{"compound": "Rh4Y5", "space_group": "Pnma", "system": "(011) surface plane", "method": "DFT-r2SCAN", "surface energy [J m⁻²]": 1.29}
{"compound": "Be2GaSi2N5", "space_group": "P21", "system": "(10-1) surface", "method": "DFT-r2SCAN", "surface energy [J m⁻²]": 2.14}
{"compound": "disodium ditungstate", "space_group": "Cmce", "system": "(011) surface plane", "method": "DFT-r2SCAN", "surface energy [J m⁻²]": 0.50}
{"compound": "AgBa2Sb", "space_group": "Fm-3m", "system": "(111) surface plane", "method": "r2SCAN+rVV10", "remark": "may be polar", "surface energy [J m⁻²]": 0.64}
{"compound": "Cu2MgO4Zr", "space_group": "Pbcm", "system": "(010) surface plane", "method": "DFT-r2SCAN", "surface energy [J m⁻²]": 0.89}
{"compound": "indium(I) tetrafluoroborate", "space_group": "Pnma", "system": "(403) surface plane", "method": "r2SCAN+rVV10", "surface energy [J m⁻²]": 0.20}
{"compound": "Cu2La2O5", "space_group": "Pbam", "system": "(010) surface plane", "method": "r2SCAN+U", "surface energy [J m⁻²]": 0.73}
{"compound": "AlC6Ta5", "space_group": "C2/m", "system": "(10-1) surface plane", "method": "DFT-r2SCAN", "surface energy [J m⁻²]": 1.75}